Calculated properties

We ran PBEsol on the MgHg2SSe2 (010) surface (Cmc21) (7.3 Å film) and found that its CBM depth below vacuum is 4.51 eV. When Th2NBiO (I-4m2) is calculated with HSEsol, the computed largest spacing between adjacent energy levels near the Fermi level is 0.774 eV and the computed gap between the highest occupied and lowest unoccupied levels is 0.774 eV. When PuTa2Rh9 (P-3m1) is calculated with HSE06, the magnetic moment per atom is 0.36 μ_B/atom. When the Br_{Se} defect (site 3 of 4) in ordered Hf0.75Ti0.25Se2 (P-3m1) (1 in 24) is calculated with rVV10, the ΔE_sub is -0.88 eV. We ran r2SCAN+D3(BJ) on the Rh2Cu5 (110) surface (C2/c) (8.3 Å film) and found that its computed electronic band gap is 0.00 eV. We ran HSE06 on the (110) surface of RhPt4Al5 (P4/m) (14.3 Å film) and found that its work function φ is 4.48 eV. When a sheet of SnGeTe2 (R3m) (1 layer) is calculated with r2SCAN (remark: doubtful), the VBM depth below vacuum is 4.90 eV. We ran LDA on the TiVO4 (001) surface (Pmma) (9.4 Å film) and found that its work function φ is 4.75 eV. We ran r2SCAN+SOC on ScAlGe (P4/nmm) and found that its mean atomic volume is 17.9 Å³ per atom. We ran GFN1-xTB (tight binding) on ordered Si3.5Ge2.5C (C2) and found that its arithmetic mean of the Voigt and Reuss shear moduli is 53.84 GPa, its E_Hill is 138.1 GPa, its polycrystalline Poisson's ratio ν (Hill average) is 0.282 and its HV (empirical estimate) is 8.130 GPa. We ran PET-OMat-S (machine-learned potential) on the Vac_{Te}^{0} defect (5-fold site) in Ca6LaTe8 (I4/mmm) (30-atom cell, from the pure elements) and found that its formation energy is 0.92 eV. We ran LDA on HfTi4C5 (I4/m) and found that its DOS within ~0.4 eV of EF is 0.164 states/eV per atom. When the Mg4PtSi2 (11-20) surface (R-3m) (8.8 Å film) is calculated with optB88-vdW (remark: doubtful: it includes the strain energy of another functional's geometry), the surface energy γ is 1.09 J m-2. When a neutral As vacancy (site 4 of 6) in Ga7PAs6 (Cm) (28-atom cell) is calculated with r2SCAN, the mean outward displacement of first-shell atoms from the defect site is -0.204 angstrom and the maximum displacement of a host atom from its unrelaxed position is 0.604 angstrom. When the (100) surface of AgAl3 (P4/nmm) (10.1 Å film) is calculated with r2SCAN, the mean nearest-neighbour distance is 2.759 angstrom, the height difference between the highest and lowest nuclei in the film is 8.573 angstrom and the separation of the closest pair of atoms is 2.723 angstrom. We ran r2SCAN+D3(BJ)-ATM on the P_{Ge}^{0} defect in Ca2GeP2 (Cmc21) (30-atom cell, from the pure elements) and found that its formation energy is 0.62 eV. When Mn5Fe2 (C2/c) is calculated with MEAM (force field), the bulk elastic modulus is 143 GPa. We ran LDA on the (10-10) surface of SrRh2 (P63/mmc) (14.0 Å film) (remark: doubtful: it includes the strain energy of another functional's geometry) and found that its surface energy γ is 1.57 J m-2. We ran PBEsol on a slab cut parallel to the (010) plane of CaAgGe2 (about 8 Å thick (on the ordered crystal's own axes), with Cu for the outermost Ag) and found that its work function φ is 3.98 eV. We ran PBEsol on the (110) surface of Rh2AgSi (P4/mmm) (4.0 Å film) and found that its DOS within ~0.2 eV of EF is 0.960 states/eV per atom. When the TaNbWSi6 (100) surface (Fmm2) (9.2 Å film) is calculated with optB88-vdW, the work function φ is 4.42 eV. When LaRu2Sb2 (P4/nmm) is calculated with PBEsol, the DOS within ~0.4 eV of EF is 0.650 states/eV per atom. When the Vac_{N}^{0} defect in ScZr4N (P-1) (36-atom cell) is calculated with PBEsol, the DOS within ~0.4 eV of EF is 0.990 states/eV per atom. When TaTi2Ni3Al18 (C2) is calculated with LDA, the DOS within ~0.4 eV of EF is 0.395 states/eV per atom. When the Pb_{Sn} defect in SrSn2 (P-3m1) (1 in 18) is calculated with PBEsol, the ΔE_sub is 0.29 eV. We ran PBEsol on the (110) surface of FeCo2 (C2/m) (3.4 Å film) and found that its DOS within ~0.2 eV of EF is 0.953 states/eV per atom, its electron spin polarization in an energy window around EF is -69.04 % and its highest spin magnetic moment among all atomic sites is 2.936 Bohr magnetons. When the Se_{Br} defect in Rb3ScBr6 (R-3) (1 in 18) is calculated with DD-RSH-CAM (remark: doubtful), the computed largest spacing between adjacent energy levels near the Fermi level is 3.714 eV. When a neutral Sc-on-Pt antisite in Sc3Pt2Au (P4/mmm) (24-atom cell, from the pure elements) is calculated with AM05 (remark: doubtful: it includes the strain energy of another functional's geometry), the formation energy is 2.39 eV. We ran r2SCAN on the CoCuAl5 (11-20) surface (R3m) (4.2 Å film) and found that its work function φ is 4.32 eV. When the O_{i}^{0} defect in Ni6ZnAl8 (R-3) (60-atom cell) is calculated with SOGGA (remark: doubtful), the DOS within ~0.4 eV of EF is 0.339 states/eV per atom. We ran r2SCAN+rVV10 on Hf6HgBi2 (P-62m) and found that its DOS within ~0.4 eV of EF is 0.500 states/eV per atom. When the half-Heusler LiMgN (110) surface (7.0 Å film) is calculated with WC, the CBM depth below vacuum is 2.44 eV.